First-principles data

[a fit to the RPA's screening (on r2SCAN's bands)] tetragonal RbAgC2 (No. 123): inverse range of the screening = 1.17 Å⁻¹